DFT results

[r2SCAN with the gap of HSE06, with independent particles] BaSiO₃ (#15): Im(ñ) of the film at 193 nm = 0.00, n (film, λ = 193 nm) = 1.85
[r2SCAN meta-GGA] ZrHg (#123) (remark: the magnetic order is undecided): maximum atomic magnetic moment μ_max = 0.50 μ_B, saturation magnetisation μ_0M_s = 0.00 T, magnitude of the spin polarisation of the Fermi-level density of states = 0.00 %, lowest energy among non-FM spin configurations, referenced to FM = -2 meV per magnetic atom
[Boltzmann equation in r2SCAN+U] hausmannite (Mn₃O₄) (remark: without scattering by spins): lattice thermal conductivity anisotropy κ_max/κ_min at 300 K (r2SCAN+U, BTE) = 1.86, lattice thermal conductivity along the least conductive direction at 300 K (BTE, r2SCAN+U) = 8.44 W m⁻¹ K⁻¹, average lattice thermal conductivity at 300 K (r2SCAN+U) = 13.3 W m⁻¹ K⁻¹; vs observed: thermal conductivity 7.23 W/(m K) (ceramic, 310.9 K, bulk density 4.21 g/cm3)
[r2SCAN+rVV10] LiHf₃Se₆ (#162): modulus of rigidity = 29 GPa, Young's modulus of elasticity = 71 GPa
[r2SCAN meta-GGA] HfSnO₄ (#65): r2SCAN phonon thermal conductivity in the a direction at 300 K from Boltzmann transport theory = 27.15 W m⁻¹ K⁻¹, component of the lattice thermal conductivity tensor along b at 300 K (DFT-r2SCAN, BTE) = 25.41 W m⁻¹ K⁻¹, κph ∥ c (300 K, BTE, r2SCAN) = 46.82 W m⁻¹ K⁻¹, κ-weighted median phonon MFP (r2SCAN, BTE, 300 K) = 75.9 nm, directionally averaged lattice thermal conductivity κl at 300 K for a monoisotopic composition (Peierls–Boltzmann equation, r2SCAN) = 33.76 W m⁻¹ K⁻¹, r2SCAN BTE 4ph share of heat-carrying phonon scattering at T = 300 K = 4.0 %
[r2SCAN meta-GGA] Ti4NbGe3 (P-31m), (10-12) surface: surface energy γ = 1.94 J m-2
[r2SCAN+rVV10] RhSnS (#14): total magnetic moment per atom = 0.00 Bohr magnetons per atom
[DD-RSH-CAM with spin-orbit coupling] beta-InSe: calculated bandgap difference (lowest direct − fundamental, DD-RSH-CAM) = 0.00 eV
[r2SCAN+U] MgNi2W3O12 (P2/c), (31-1) surface: surface energy γ = 0.88 J m-2
[r2SCAN+rVV10] Cd₂CP₂O₆Cl₂·5H₂O (#2): volumetric mass density = 3.03 g/cm^3, signed distance to the hull of all other phases (positive above) = 144 meV per atom, E_coh = 3.99 eV atom⁻¹
[r2SCAN meta-GGA] Sr4Cd3Si5 (P63/mmc), spin-orbit: if heavy: 300 K resistivity of 8-nm-wide square nanowires from r2SCAN, corrected for spin-orbit interaction where applicable = 160.8 micro-ohm cm
[Meep, on r2SCAN] Fe₇Ni₅ (#65): wire grid polarizer contrast ratio at 365 nm = 29.1 dB, 365 nm transmittance as a wire-grid polarizer = 68 %